DFT results

Task: estimate the MS2 result for an atomically thin sheet of NaGaSSe (remark: doubtful).
Answer: workfunction 7.60 eV

Q: What does LDA give for KYTi₂O₆ (P4/mmm)?
A: The theoretical bandgap energy is 1.58 eV.

Q: What does GGA-PBEsol give for ReO3-type WO₃ (remark: without LO-TO splitting)?
A: The highest optical phonon frequency at Γ is 583 1/cm.

Task: estimate the r²SCAN result for Cs₂LiAlI₆ (P4/mmm) (remark: doubtful: it includes the strain energy of another functional's geometry).
Answer: E_f -1.36 eV/atom

Task: estimate the PBEsol+U result for an atomically thin sheet of CrGaS₂Br₂ (remark: doubtful).
Answer: ionisation energy 6.30 eV

Q: What does GGA-PBEsol give for ZrSeS (P213) (remark: without LO-TO splitting)?
A: The highest optical phonon frequency at Γ is 285 1/cm.

Task: estimate the PBE0@PBE result for CsCl-type CsI (Pm3̄m) (2 GPa).
Answer: theoretical lowest direct bandgap 5.785 eV
When CsI (Pm-3m) at ambient pressure is measured, the band gap is 6.1 eV (300 K, Tl-activated scintillator).

Task: estimate the GFN1-xTB (tight binding) result for WMoSe₄ (C2/m) ([010] axis strained uniaxially by -1.5%) (remark: doubtful).
Answer: electron band mass 0.76 m₀